Computed values

When a surface Ru atom (bonded to 9 Ru, and to N of the adsorbate; 1.1 Å below the adsorbate-free surface's top heavy atom) beside the adsorbed product of the step SiMe3(NMe2) → SiMe3* + NMe2* on Ru(0001)-(2×2) with 0.25 ML of O in hcp sites (surface concentration Γ = 0.99 nm⁻²) is calculated with r2SCAN on r2SCAN+rVV10 geometries (remark: the product may have lower forms), the ground-state partial charge on Ru from Bader analysis is 0.15 e and the Bader charge of Ru with the core hole (hole charge included) is -0.15 e. We ran r2SCAN on r2SCAN+rVV10 geometries on a surface Ru atom (bonded to H, 6 Al and 4 Ru, and to Si of the adsorbate; 0.1 Å above the adsorbate-free surface's top heavy atom; one of 2 alike) beside reacted SiH2(NMe2)2 (split into C4H12N2Si (on Al and Ru) and 2 × H (on Ru)) on bare RuAl(110) surface (surface concentration Γ = 1.00 nm⁻²) (remark: other products may be lower) and found that its ground-state partial charge on Ru from Bader analysis is -1.75 e, its Bader charge of Ru with the core hole (hole charge included) is -1.63 e and its spread of initial-state Ru 3d5/2 binding-energy shifts over like sites (maximum minus minimum) is 0.12 eV.